Computed values

Compound, Theory, Shift in 2p binding energy of the Si atom on the right [eV]
Cl–Si(O)–NH–Si–OH dimers at +1.2% strain, "VASP (PBE, half hole)", 1.29
H–Si–Si(O)(O)–F dimers at −1.5% strain, "Quantum ESPRESSO (PBE, equivalent core)", 3.36
F–Si(O)–O–Si–H dimers at +1% strain, "VASP (PBE, initial state)", 0.35
CH2-bridged dimer H2P–Si(O)(O)–CH2–Si–F with −1% applied strain, "Quantum ESPRESSO (PBE, equivalent core)", 1.51
Si dimer terminated by H on the left atom and F on the right, "VASP (PBE, half hole)", 1.08
NC–Si–S–Si–H dimers, "VASP (PBE, half hole)", 0.40
Br–Si–CH2–Si–F surface dimer, "Quantum ESPRESSO (PBE, equivalent core)", 1.13
Cl–Si–Si–CH3 surface dimer, "VASP (PBE, half hole)", 0.27